DFT results

When ZnCr2O4 [Fd-3m] (spins alternating (001) planes) is calculated with HSE03, the total magnetic moment per atom is 0.0 μB/atom. When tetragonal Nb-Cu-Co compound Nb₂CuCo [P4/mmm] (-2% uniaxial strain along [110]) is calculated with DFT-PBE, the total magnetic moment per atom is 0.0 μB/atom. We ran DFT-PBEsol on rhombohedral Mo-Ni compound MoNi [R3̄m] (on the lattice of MoCu) and found that its total magnetic moment per atom is 0.0 μB/atom. We ran WC on tetragonal BaCrSb₂ (barium chromium antimonide) [I4/mmm] and found that its total magnetic moment per atom is 0.0 μB/atom. When monoclinic NaFeSn₂O₆ (sodium iron tin oxide) [C2/c] (-0.8% biaxial strain in the (001) plane) is calculated with LAK (remark: not the ground state), the total magnetic moment per atom is 0.5 μB/atom. When orthorhombic HfTiV₂O₈ (hafnium titanium vanadium oxide) [Cmm2] is calculated with DFT (r2SCAN), the total magnetic moment per atom is 0.2 μB/atom. When VSTe [P3m1] is calculated with rVV10, the total magnetic moment per atom is 0.3 μB/atom. When Mn6MgInC2 [Fm-3m] (spins alternating (111) planes) is calculated with MS2 (remark: doubtful: the cell isn't fully relaxed), the total magnetic moment per atom is 0.1 μB/atom. When Co3Ni [P2/m] is calculated with DFT-PBEsol, the total magnetic moment per atom is 1.4 μB/atom. We ran DFT-PBE on orthorhombic Fe-Co-Pd compound Fe₈Co₅Pd₃ [Cmm2] (-1.5% biaxial strain in the (001) plane) and found that its total magnetic moment per atom is 2.0 μB/atom. We ran PW91 on cubic Cu-Co-Ni-Al compound CuCoNiAl [F4̄3m] (remark: not the ground state) and found that its total magnetic moment per atom is 0.3 μB/atom. We ran WC on cubic Co-Fe compound CoFe [Pm3̄m] (+1% uniaxial strain along [111]) and found that its total magnetic moment per atom is 2.2 μB/atom. Experimentally, unstrained CoFe (Pm-3m) has a saturation moment per atom of 2.5 μB (0 K).